Calculated properties

Within scalar-relativistic PBE0, a neutral O atom interacting with a neutral Ga atom in vacuum (lowest-lying state found, measured from the free-atom dissociation limit) (remark: not checked against measurements) is found to have a V(r = 0.125 Å) of 11728.5 eV, a V(r = 0.15 Å) of 8435.6 eV, a V(r = 0.2 Å) of 4790.1 eV, a V(r = 0.25 Å) of 3011.5 eV, a V(r = 0.3 Å) of 2039.1 eV and a V(r = 0.35 Å) of 1389.6 eV.